First-principles data

compound; symmetry; case; method; result
CaAu2; Imma; -; OFR2; density of states within about 0.2 eV of the Fermi level 0.311 states/eV per atom
Ta3NbRh4In2; Amm2; -0.8% (010) biaxial strain; rev-vdW-DF2; density of states within about 0.2 eV of the Fermi level 0.777 states/eV per atom
La2Ni2Ga; Immm; -; r²SCAN; "density of states within about 0.2 eV of the Fermi level 0.698 states/eV per atom; shear modulus (Hill average) 24.74 GPa; Young's modulus (Hill average) 67.22 GPa; Poisson's ratio (Hill average) 0.359; longitudinal speed of sound in a polycrystal 3.857 km/s; transverse speed of sound in a polycrystal 1.810 km/s"
LiCaRuGa3; R3m; +0.75% (0001) biaxial strain; HISS+SOC; "density of states within about 0.2 eV of the Fermi level 0.393 states/eV per atom; energy relative to the unstrained cell 0.937 meV/atom; mean in-plane stress, positive in tension 1.089 GPa"
CGe2Si5; P3m1; -; OFR2; density of states within about 0.2 eV of the Fermi level 0.067 states/eV per atom
EuVNiAs2; I-4m2; -; r²SCAN; "density of states within about 0.2 eV of the Fermi level 0.592 states/eV per atom; spin polarisation near the Fermi level 60.94 %; shear modulus (Hill average) 33.62 GPa; Young's modulus (Hill average) 87.12 GPa; elastic constant C11 146.8 GPa; elastic constant C12 44.14 GPa"
WOBr3; C2/m; +2% strain along [100], no Poisson relaxation; OFR2; density of states within about 0.2 eV of the Fermi level 0.940 states/eV per atom
Pb4Bi2O; I4/mmm; -; TASK; density of states within about 0.2 eV of the Fermi level 0.119 states/eV per atom